Calculated properties

low-density a-InGaZnO$_{4}$ model with ρ = 4.75 g·cm⁻³, In atom (neighbours O at 2.07, 2.08, 2.09 and 2.15 Å; nearest metal Ga at 3.12 Å; 2.27 Å from the defect) at an O vacancy (charge +1; the missing O was bonded to 3 In; nearest metals In at 2.0 Å, In at 2.3 Å, In at 2.4 Å, Ga at 3.3 Å and Ga at 3.7 Å); LAK on r2SCAN geometries (remark: not checked against measurements; a learned potential made the glass; the isotropic part lacks core polarization; this form is never the stable one in HSE06); ¹¹⁵In isotropic hyperfine coupling constant: 495 MHz; A$_{min}$(¹¹⁵In) (hyperfine principal value of smallest magnitude): 463 MHz; intermediate-magnitude principal value of the ¹¹⁵In hyperfine tensor: 470 MHz; principal hyperfine parameter A$_{ii}$ of ¹¹⁵In (largest in magnitude): 553 MHz